{"compound": "nickel monoaluminide (NiAl)", "space_group": "Pm-3m", "system": "Mn incorporated on the Al sublattice", "method": "DFT-PBEsol", "remark": "not checked against measurements", "formation energy relative to the most stable Mn site in the extreme Ni-rich limit, where a native defect has zero formation energy [eV]": 0.00, "formation energy relative to the most stable Mn site in the extreme Al-rich limit, where a native defect has zero formation energy [eV]": 0.87, "formation energy relative to the most stable Mn site, at the midpoint of the chemical potential range [eV]": 0.00}
{"compound": "CuAl2", "space_group": "I4/mcm", "system": "Mn on Cu's site", "method": "RPBE", "remark": "not checked against measurements; it's magnetic in only some functionals", "formation energy relative to the most stable Mn site in the extreme Cu-rich limit, where a native defect has zero formation energy [eV]": 0.33, "formation energy relative to the most stable Mn site in the extreme Al-rich limit, where a native defect has zero formation energy [eV]": 0.00, "formation energy relative to the most stable Mn site, at the midpoint of the chemical potential range [eV]": 0.00}
{"compound": "scandium trialuminide (Al3Sc)", "space_group": "Pm-3m", "system": "Mn incorporated on the Al sublattice", "method": "DFT-r2SCAN", "remark": "not checked against measurements", "formation energy relative to the most stable Mn site in the extreme Al-rich limit, where a native defect has zero formation energy [eV]": 1.21, "formation energy relative to the most stable Mn site in the extreme Sc-rich limit, where a native defect has zero formation energy [eV]": 0.00, "formation energy relative to the most stable Mn site, at the midpoint of the chemical potential range [eV]": 0.00}
{"compound": "CoSi2", "space_group": "Fm-3m", "system": "interstitial Mn", "method": "RPBE", "remark": "not checked against measurements", "formation energy relative to the most stable Mn site in the extreme Co-rich limit, where a native defect has zero formation energy [eV]": 0.00, "formation energy relative to the most stable Mn site in the extreme Si-rich limit, where a native defect has zero formation energy [eV]": 0.00, "formation energy relative to the most stable Mn site, at the midpoint of the chemical potential range [eV]": 0.00}
{"compound": "ruthenium aluminide (RuAl)", "space_group": "Pm-3m", "system": "Mn incorporated on the Ru sublattice", "method": "DFT-PBEsol", "remark": "not checked against measurements", "formation energy relative to the most stable Mn site in the extreme Ru-rich limit, where a native defect has zero formation energy [eV]": 1.57, "formation energy relative to the most stable Mn site in the extreme Al-rich limit, where a native defect has zero formation energy [eV]": 0.00, "formation energy relative to the most stable Mn site, at the midpoint of the chemical potential range [eV]": 0.43}